Simulation summary

Task: estimate the HSE06 with spin-orbit coupling result for Sb2S (space group R-3m, rhombohedral).
Answer: SOC-induced band gap narrowing (HSE06) 0.00 eV and HSE06 band gap without SOC 0.00 eV